First-principles data

- Co$_{3}$Cu$_{2}$La (P6/mmm, No. 191): r2SCAN meta-GGA real part of the relative permittivity at 633 nm 4.4, imaginary relative permittivity (2nk) at 633 nm 29